First-principles data

Task: estimate the DD-PBE0 on HSE06 geometries result for Mn_i in zinc-blende SiGe (an ordered alloy, charge +1, spin 2, about C3v symmetry, nucleus: Ge with 4 Si at 2.39 to 2.40 Å, 4.9 Å from the atom with the most spin, mean of 3 alike) (remark: the isotropic part lacks core polarization).
Answer: ⁷³Ge isotropic HF parameter a -1.48 MHz and ⁷³Ge anisotropic hf coupling A_aniso (A∥ = A_iso + 2A_aniso) -0.34 MHz

Q: What does r2SCAN on HSE06 geometries give for S_Ge-O_i in diamond-cubic Ge (at the measured lattice, charge +1, spin 1/2, about C1 symmetry, nucleus: Ge with 3 Ge at 2.43 to 2.45 Å, with the most spin) (remark: the isotropic part lacks core polarization)?
A: The ⁷³Ge isotropic HF parameter a is -162 MHz and the ⁷³Ge anisotropic hf coupling A_aniso (A∥ = A_iso + 2A_aniso) is -19.7 MHz.